Calculated properties

formula  space group  system  method  conduction band minimum below the vacuum level [eV]
monoclinic Zr2NiS4  Cm  (0 1 0) surface plane, film 7.3 angstroms in thickness  PBEsol  4.22
silicon-III  -  (1 1 0) surface plane, H-terminated 4.7 Å slab  PBEsol  3.04
Si4CGe3  P3m1  (11-20) surface, 7.4 Å film  r2SCAN+rVV10  4.47
monoclinic Cs2Pb2STe2  C2/m  (0 1 0) surface plane, film 10.5 angstroms in thickness  HSE06  2.11